First-principles data

defect complex of an oxygen vacancy and an added nitrogen atom near the a-HfO2/a-Al2O3 heterointerface, 0.1 Å deep in a-Al2O3, measured from interface 1 / r²SCAN (remark: one site in one model; a metastable level in HSE06; includes a wider rearrangement of the stack; the same calculation in HSE06 missed its lab check) / 0/-1 CTL referenced to the VBM of amorphous HfO2 1.43 eV